First-principles data

According to r2SCAN, Cl-doped Σ5 (310)[001] symmetric tilt grain boundary of bcc Mo (most stable site, one solute atom per 0.78 nm²) has a d$_{min}$(Cl-Mo) at the Cl solute of 2.46 Å, a Bader partial charge of the Cl impurity atom of -0.83 e and a Voronoi cell volume of the Cl solute of 16.5 Å3.